Computed values

With r2SCAN, we obtain for a gold-for-ruthenium substitution in Ga₅RuU (P4/mmm) (25% Au) (remark: not the ground state; doubtful) a density of states within about 0.4 eV of the Fermi level of 0.486 states/eV per atom, a spin polarisation near the Fermi level of 1.08 % and a largest spin moment on one atom of 2.379 μB.
Calculations on a neutral La vacancy (next to 4 Cu and 3 Ir) in La4Ir3Cu (Pmm2) (32-atom cell) with PBEsol yield a density of states within about 0.4 eV of the Fermi level of 0.522 states/eV per atom.
With r2SCAN, we obtain for a neutral niobium-site vacancy in NbScSi (P4/nmm) (24-atom cell) (remark: doubtful: the average over energy may be far from the value at the Fermi level itself, and can even change the other way) a density of states within about 0.4 eV of the Fermi level of 0.725 states/eV per atom.
With vdW-DF-cx, we obtain for WTlOBr4 (C2/m) a density of states within about 0.4 eV of the Fermi level of 0.580 states/eV per atom.
With r2SCAN, we obtain for a palladium-for-copper substitution in In₂Cu₄TiMg (P4/mmm) (1 in 16) a density of states within about 0.4 eV of the Fermi level of 0.339 states/eV per atom.
With HISS, we obtain for Cr₂CaB₆ (Immm) a density of states within about 0.4 eV of the Fermi level of 0.286 states/eV per atom.
With HSE06, we obtain for a neutral platinum-site vacancy (site 1 of 4) in Al₂Pt₉Mg (P4/mmm) (48-atom cell) a density of states within about 0.4 eV of the Fermi level of 0.522 states/eV per atom.
With r2SCAN, we obtain for Pd₃RhSc₄ (P4/mmm) a density of states within about 0.4 eV of the Fermi level of 0.615 states/eV per atom.